First-principles data

## bond scission CH₃CH₂OH(a) → CH₃CHOH(a) + H(a) on Mo(110) with an ethylbenzene adlayer of 1.7 molecules/nm², 1.75 nm² cell, PhEt: ethylbenzene
rev-vdW-DF2 results
remark: this method missed its lab check on clean surfaces' barriers; the search may have missed a lower arrangement of the layer; the clean surface's cell may differ in width
transition-state destabilisation relative to the clean surface, both energies referenced to the gas (positive = less stable): 0.20 eV

## Ru(acac)2(CO)₂(ads) → Ru(CH₃C(O)CHC(CH₂)O)(acac)(CO)₂(ads) + H(ads) on B-precovered Ru(101̄5) (10.6 B/nm²), 1.69 nm² cell, acac: acetylacetonate
optB88-vdW//rev-vdW-DF2 results
remark: the same calculation in rev-vdW-DF2 missed its lab check on clean surfaces' barriers; the search may have missed a lower arrangement of the layer; the clean surface was searched harder than the layer; it binds differently on the clean surface
transition-state destabilisation relative to the clean surface, both energies referenced to the gas (positive = less stable): 0.63 eV

## dissociation of adsorbed Al(C₂H₅)₃ into adsorbed Al(C₂H₅)₂ and C₂H₅ on the Al/Ni-terminated NiAl(110) surface bearing 0.6 N,N'-diisopropylacetamidinate (iPr-amd) per nm², 1.64 nm² cell, iPr-amd: N,N'-diisopropylacetamidinate
rev-vdW-DF2 results
remark: this method missed its lab check on clean surfaces' barriers; the clean surface's cell may differ in width
transition-state destabilisation relative to the clean surface, both energies referenced to the gas (positive = less stable): -0.03 eV

## reaction cyclo[CCHCHCHCH]* → cyclo[CCCHCHCH]* + H* on Si-terminated PtSi(011) (axes b < a < c) precovered with 12.7 Pt per nm², lateral cell area: 1.58 nm²
r2SCAN+rVV10//rev-vdW-DF2 results
remark: the same calculation in rev-vdW-DF2 missed its lab check on clean surfaces' barriers; the layer has a lower arrangement that the search missed; the surface itself rearranges; counts from the reactant's rearranged layer; the top may be too high, as its layer is in a higher form than the reactant's; the layer is metastable
transition-state destabilisation relative to the clean surface, both energies referenced to the gas (positive = less stable): -0.35 eV

## SiCl₄* → SiCl₃* + Cl* on a RuSi(110) slab (CsCl type, Ru/Si-terminated) with a preadsorbed Si coverage of 14.4 nm⁻², lateral cell area: 0.97 nm²
r2SCAN+rVV10//rev-vdW-DF2 results
remark: the same calculation in rev-vdW-DF2 missed its lab check on clean surfaces' barriers; DFT didn't follow the whole path; the clean surface's value is doubtful; it binds differently on the clean surface
transition-state destabilisation relative to the clean surface, both energies referenced to the gas (positive = less stable): 0.47 eV

## the reaction (CH3)3CNH2* → CH3C(CH2)(CH3)NH2* + H* on Ir(111) precovered with 1.9 (Cp) per nm², 1.61 nm² cell
r2SCAN+rVV10//rev-vdW-DF2 results
remark: the same calculation in rev-vdW-DF2 missed its lab check on clean surfaces' barriers; the layer has a lower arrangement that the search missed; the clean surface's cell may differ in width
transition-state destabilisation relative to the clean surface, both energies referenced to the gas (positive = less stable): 0.52 eV

## scission of SiH₃N(CH₃)₂* into N(CH₃)₂* and SiH₃* on Si-terminated TiSi₂ (111) in the C54 structure, precovered with 5.9 I atoms per nm², lateral cell area: 1.36 nm²
optB88-vdW//rev-vdW-DF2 results
remark: the same calculation in rev-vdW-DF2 missed its lab check on clean surfaces' barriers; the layer has a lower arrangement that the search missed; the surface itself rearranges; it binds differently on the clean surface; the clean surface's value is doubtful
transition-state destabilisation relative to the clean surface, both energies referenced to the gas (positive = less stable): 0.82 eV

## SiHCl₃* dissociation into SiHCl₂* and Cl* on the Si-terminated (112) surface of tetragonal WSi₂ with 12.9 preadsorbed O atoms per nm², lateral cell area: 1.24 nm²
r2SCAN+rVV10//rev-vdW-DF2 results
remark: the same calculation in rev-vdW-DF2 missed its lab check on clean surfaces' barriers; the surface itself rearranges; may include a further rebuilding of the surface; the barrier may be too low, as DFT didn't follow the whole path; it binds differently on the clean surface
transition-state destabilisation relative to the clean surface, both energies referenced to the gas (positive = less stable): 0.69 eV

## the reaction Si2H6* → SiH3SiH2* + H* on Si-terminated TaSi2(10-12) precovered with 11.8 Si per nm², 1.53 nm² cell
RPBE//rev-vdW-DF2 results
remark: it binds differently on the clean surface; the clean surface's value is doubtful
transition-state destabilisation relative to the clean surface, both energies referenced to the gas (positive = less stable): 1.29 eV

## dissociation of adsorbed SiH₂I₂ into adsorbed SiH₂I and adsorbed I on the Si-terminated (111) surface of NiSi₂ precovered with 6.1 I per nm², lateral cell area: 1.15 nm²
rev-vdW-DF2 results
remark: this method missed its lab check on clean surfaces' barriers; it binds differently on the clean surface
transition-state destabilisation relative to the clean surface, both energies referenced to the gas (positive = less stable): 0.52 eV

## reaction Al(C2H5)3* → Al(C2H5)2* + C2H5* on Al-terminated γ-TiAl(110) precovered with 3.7 N(CH3)2 per nm², lateral cell area: 1.37 nm²
r2SCAN+rVV10//rev-vdW-DF2 results
remark: the same calculation in rev-vdW-DF2 missed its lab check on clean surfaces' barriers; the barrier may be far too high, as the path may not begin at the reactant's lowest pose; the layer rearranges into a higher form than its reference, and a lower one may exist; getting through the layer probably has a higher barrier; the slab's lower magnetic state isn't used; it binds differently on the clean surface
transition-state destabilisation relative to the clean surface, both energies referenced to the gas (positive = less stable): 1.35 eV

## the reaction SiH3CH3* → SiH2CH3* + H* on Co/Si-terminated CoSi(100) precovered with 3.2 Me-amd per nm², 1.56 nm² cell, Me-amd: N,N'-dimethylacetamidinate
optB88-vdW//rev-vdW-DF2 results
remark: the same calculation in rev-vdW-DF2 missed its lab check on clean surfaces' barriers; the layer has a lower arrangement that the search missed; the clean surface's cell may differ in width
transition-state destabilisation relative to the clean surface, both energies referenced to the gas (positive = less stable): 1.08 eV

## H elimination from adsorbed SiH₄ to adsorbed SiH₃ on Si-terminated RhSi(011) (MnP-type, lattice axes b < a < c) carrying 8.8 Cl/nm², lateral cell area: 1.58 nm²
RPBE//rev-vdW-DF2 results
remark: the saddle is mainly another motion than the bond's breaking; it binds differently on the clean surface
transition-state destabilisation relative to the clean surface, both energies referenced to the gas (positive = less stable): 1.04 eV

## reaction Sc(Me-amd)Cp2* → ScCp2* + Me-amd* on Al/Sc-terminated Al3Sc(111) precovered with 2.0 Me-amd per nm², 2.03 nm² cell, Me-amd: N,N'-dimethylacetamidinate
optB88-vdW//rev-vdW-DF2 results
remark: the same calculation in rev-vdW-DF2 missed its lab check on clean surfaces' barriers; it binds differently on the clean surface; the clean surface's value is doubtful
transition-state destabilisation relative to the clean surface, both energies referenced to the gas (positive = less stable): 2.48 eV

## transfer of one hydrogen atom from N₂H₄* to the surface, leaving NH₂NH*, on Rh(211) initially covered with 1.7 EtCp groups/nm², lateral cell area: 1.78 nm²
rev-vdW-DF2 results
remark: this method missed its lab check on clean surfaces' barriers; the clean surface's cell may differ in width
transition-state destabilisation relative to the clean surface, both energies referenced to the gas (positive = less stable): 0.26 eV

## the reaction NiCl2* + Si* → NiCl* + SiCl* on Ni-terminated δ-Ni2Si(100) (axes b < a < c) precovered with 13.4 Si per nm², 1.05 nm² cell
r2SCAN+rVV10//rev-vdW-DF2 results
remark: the same calculation in rev-vdW-DF2 missed its lab check on clean surfaces' barriers; the clean surface's value is doubtful; the barrier may be too low, as DFT didn't follow the whole path
transition-state destabilisation relative to the clean surface, both energies referenced to the gas (positive = less stable): 0.85 eV

## the reaction RhF3* → RhF2* + F* on Al/Rh-terminated RhAl(110) precovered with 3.0 Cl per nm², 1.01 nm² cell
optB88-vdW//rev-vdW-DF2 results
remark: the same calculation in rev-vdW-DF2 missed its lab check on clean surfaces' barriers; the saddle has no imaginary mode on a rigid slab; the saddle is mainly another motion than the bond's breaking; the clean surface's value is doubtful; further bonds break past the saddle
transition-state destabilisation relative to the clean surface, both energies referenced to the gas (positive = less stable): -0.96 eV

## decomposition Al(N(CH₃)₂)3(a) → Al(N(CH₃)₂)2(a) + N(CH₃)₂(a) on pre-covered Al-terminated RuAl(100), 11.2 F nm⁻², lateral cell area: 1.61 nm²
r2SCAN+rVV10//rev-vdW-DF2 results
remark: the same calculation in rev-vdW-DF2 missed its lab check on clean surfaces' barriers; the barrier may be too high, as the path starts above the reactants' lowest state; the layer rearranges into a higher form than its reference, and a lower one may exist; the search may have missed a lower arrangement of the layer; it binds differently on the clean surface
transition-state destabilisation relative to the clean surface, both energies referenced to the gas (positive = less stable): 0.13 eV

## H₂(ads) → 2 H(ads) on Al-terminated Al₃Ta(110), Cl precoverage 8.6 nm⁻², lateral cell area: 1.4 nm²
optB88-vdW//rev-vdW-DF2 results
remark: the same calculation in rev-vdW-DF2 missed its lab check on clean surfaces' barriers; the layer has a lower arrangement that the search missed; the surface itself rearranges; may include a further rebuilding of the surface; the saddle is mainly another motion than the bond's breaking; it binds differently on the clean surface
transition-state destabilisation relative to the clean surface, both energies referenced to the gas (positive = less stable): -0.22 eV

## splitting of surface-bound NH₃ into adsorbed NH₂ and one hydrogen adatom on the silicon-terminated (101̄2) face of NbSi₂ precovered with 5.9 nitrogen atoms per square nanometer, lateral cell area: 1.53 nm²
RPBE//rev-vdW-DF2 results
remark: the layer has a lower arrangement that the search missed; the surface itself rearranges; counts from the reactant's rearranged layer; the top may be too high, as its layer is in a higher form than the reactant's
transition-state destabilisation relative to the clean surface, both energies referenced to the gas (positive = less stable): -0.13 eV

## the reaction MoCl3* → MoCl2* + Cl* on Si-terminated Mo3Si(110) precovered with 17.7 Si per nm², 1.35 nm² cell
optB88-vdW//rev-vdW-DF2 results
remark: the same calculation in rev-vdW-DF2 missed its lab check on clean surfaces' barriers; the surface itself rearranges; the search may have missed a lower arrangement of the layer; the clean surface's value is doubtful
transition-state destabilisation relative to the clean surface, both energies referenced to the gas (positive = less stable): 0.35 eV